Simulation summary

## Fe5Ir in Amm2
DFT-HSE06 results
remark: doubtful: it includes the strain energy of another functional's geometry
formation energy: 0.39 eV/atom